formula & space group & theory & remark & enthalpy of mixing ΔH$_{mix}$ with respect to pure Pm-3m silicon and Pm-3m bismuth [meV per atom] \\
\hline
Bi$_7$Si & Pm-3m & RPBE & doubtful: it includes the strain energy of another functional's geometry & 129.4 \\